Computed values

crystal	space group	functional	result
Co3Pd	R-3m	r2SCAN	ρ_calc 9.78 g/cm3; energy above the lowest-energy combination of other phases 82 meV per atom; E_coh per atom 4.50 eV/atom; N(EF) 0.75 per eV per atom
rhombohedral Ga₂GeSiSe₂	R3m	r2SCAN+rVV10	cell volume per atom 23.6 Å³/atom